DFT results

[r2SCAN-D4//ωB97X-D3(BJ)] the gas-phase ion-pair formation e⁻ + InMeBr → InMe⁺ + Br⁻ + e⁻ (remark: not checked against measurements): thermochemical reaction threshold ΔE(0 K) = 6.44 eV